Simulation summary

Within r2SCAN+rVV10, rutile TiO2 with 3 Ga for Ti and 1 interstitial Ga in 16 formula units (lowest arrangement found, stress-free, space group P1) (remark: not checked against measurements; the rutile cell can't hold a distortion that may lower it) is found to have an average Ga–ligand bond length of 1.970 Å, a shortest Ga–X bond (X = any bonded atom) of 1.858 Å, an effective coordination number (ECoN) of Ga of 5.9, an average Ti–ligand bond length of 1.929 Å, a shortest Ti–X bond (X = any bonded atom) of 1.790 Å and an effective coordination number (ECoN) of Ti of 5.3.
gaseous RhI3⁻ (quartet, anion of: rhodium triiodide) was studied in ωB97X-D3(BJ) (remark: a ground state's spin is unsure), where its centre-to-ligand Rh–I distance equals 2.612 Å and its I-Rh-I bond angle equals 120 deg.
Within ωB97M-V//ωB97X-D3(BJ), the gas-phase dissociation AlH(NHMe) → Al(NHMe) + H (remark: not checked against measurements) is found to have a ΔE_diss(0 K) of 1.64 eV.
The etch step (*Si)(*SiH)SiCl2 + Cl2(g) → (*SiH)SiCl3 + *SiCl (Cl2 breaking the Si-Si back bond; once the site has reacted with 1 HCl) on Si(110) with a single hydrogen atom chemisorbed on each first-layer silicon atom (cell area 1.25 nm²) was studied in transition-state theory on r2SCAN+rVV10 (remark: this method missed its lab check on barriers; a lower path may exist), where its decadic logarithm of the barrier-crossing frequency per vacant site in s⁻¹ from the gas at 1 Torr and 25 °C equals -15.3, its decadic logarithm of the barrier-crossing frequency per vacant site in s⁻¹ from the gas at 1 Torr and 250 °C equals -7.6, its decadic logarithm of the barrier-crossing frequency per vacant site in s⁻¹ from the gas at 1 Torr and 600 °C equals -3.4, its log base 10 of the per-second reaction rate constant of the adsorbed species at 25 °C equals -9.1, its log base 10 of the per-second reaction rate constant of the adsorbed species at 250 °C equals -0.1 and its log base 10 of the per-second reaction rate constant of the adsorbed species at 600 °C equals 4.7.
A Pb_Hf center in monoclinic hafnia (charge -2, atom: O with 2 Hf at 1.95 to 2.05 Å and 1 Pb at 2.27 Å, 2.3 Å from the defect) was studied in PBEsol ΔSCF on r2SCAN geometries (remark: such values missed their lab check), where its O 1s BE shift referenced to the same crystallographic site in the pristine host equals -0.95 eV and its O 1s BE shift referenced to the mean over O sites in the pristine host equals -1.19 eV.
Within transition-state theory on rev-vdW-DF2//r2SCAN+rVV10 (no better than guessing on published processes), the initial uptake of RuO4 after the inhibitor (dimethylamino)trimethylsilane (100 Pa; a layer with a one-molecule gap in each cell wherever it stays, which leaves SiOCH with none) on adsorbate-free Cu(111) against model SiOCH (methylated a-SiO₂, 2.8 Si-bound CH₃ and 1.4 OH per square nanometre) (precursor gas at 10 Pa) (remark: this method missed its lab check on sticking probabilities; first steps on ideal surfaces, not a film's selectivity; one patch of a glass that a learned potential made; the slab may have a lower form; this approach missed its lab check on selectivity; uptake on Cu(111) may be too high; uptake on SiOCH may be too low) is found to have a log10 of the relative uptake rate on Cu(111) versus SiOCH at 150 °C of 13.8, a log10 of the relative uptake rate on Cu(111) versus SiOCH at 250 °C of 11.9 and a log10 of the relative uptake rate on Cu(111) versus SiOCH at 350 °C of 10.6.
Within RPBE on rescaled PBEsol geometries, an atomic H adsorbate on the (110)-oriented surface of molybdenum [Im3̄m, cubic] (surface: vicinal (5 4 1̄) (no reconstruction), step-edge direction: [11̄1], terrace width: 11.5 Å, coverage: 1 H per 8.1 Å of step, adsorption site: step, coordination: 2 Mo (step edge) + 1 Mo (step foot)) (remark: not checked against measurements) is found to have an energy relative to the most stable terrace site of 0.06 eV.
Within r2SCAN+rVV10, one aluminum atom on free-standing monolayer 1H-MoS₂ with oxygen in place of one sulfur of the upper face (at its adsorption site for approach from above) (remark: this method missed its lab check) is found to have a h above the central plane of the sheet of 2.83 Å.